When neutral helium at an interstitial site (He(i)) in SrCuP (space group #187) (24-atom cell) is calculated with AM05, the density of states within about 0.4 eV of the Fermi level is 0.221 states/eV per atom.
When Nb2MnPd9 (space group P4/mmm) is calculated with PBEsol, the density of states within about 0.4 eV of the Fermi level is 0.632 states/eV per atom, the spin polarisation near the Fermi level is 3.97 % and the largest spin moment on one atom is 4.170 μB.
We ran AM05 on indium replacing silicon (InSi) (site 3 of 5) in Ge2Si5C (space group #156) (1 in 20) and found that its density of states within about 0.4 eV of the Fermi level is 0.138 states/eV per atom.
We ran r2SCAN+SOC on a neutral missing gallium atom (VGa) in MgAu8Ga2 (space group #2) (33-atom cell) and found that its density of states within about 0.4 eV of the Fermi level is 0.252 states/eV per atom.